Task: estimate the HISS result for In3Ga2P2Sb3 (C2).
Answer: V/N 28.0 Å3/atom

Task: estimate the r²SCAN result for La6ZnGaIn4 (I4/mmm).
Answer: DOS within ~0.4 eV of EF 0.674 states/eV per atom, max. Γ phonon freq. (computed cell) 154.2 cm^-1 and La3ZnIn2–La3GaIn2 mixing energy (P4/mmm endmembers as reference) -6.538 meV per atom